Ga3Al2N2Sb3 [I-4m2] | mBEEF | density of states within about 0.2 eV of the Fermi energy 0.299 states/eV per atom
hexagonal NdCsS₂ [#194] | PBEsol+SOC | total magnetic moment per atom 0.74 μB/atom